Formula & Space group & Functional & Heat of formation [eV atom⁻¹] & expt. \\
\hline
CuAl3Te5 & C2221 & r²SCAN+rVV10 & -0.5 & - \\
Cs2NaVCl6 & No. 225 & r²SCAN+rVV10 & -2.1 & - \\
K2RhTl & No. 225 & DFT (r2SCAN) & 0.6 & - \\
Pd2V3TeS6 & P-62m & DFT (r2SCAN) & -0.8 & - \\
Li3Nd2ErSe2S4 & P-3m1 & DFT (r2SCAN) & -2.0 & - \\
CsK4CuO3 & No. 123 & DFT-PBE & -1.0 & - \\
BiCuSCl2 & No. 63 & vdW-DF3-opt2 & -0.7 & - \\
Fr3SnBr5 & No. 62 & r²SCAN+rVV10 & -1.6 & - \\
ZnSnAs2 & No. 33 & DFT-PBE & -0.2 & ZnSnAs2 (I-42d): formation enthalpy = -58.6 kJ/mol, or -0.152 eV/atom \\
Ag2HgO2 & P43212 & DFT (r2SCAN) & -0.3 & - \\
TlCr2F7 & Imma & r²SCAN+U & -2.8 & - \\
HfPdSb & No. 62 & DFT (r2SCAN) & -0.6 & - \\
Cs3TlV2O6F2 & No. 164 & r²SCAN+rVV10 & -2.5 & - \\
CdFeTe2 & Pmc21 & r²SCAN+rVV10 & -0.2 & - \\
PmCuSi & No. 109 & DFT (r2SCAN) & -0.7 & - \\
Sr2ZnBi2 & Ibam & DFT-PBE & -0.7 & - \\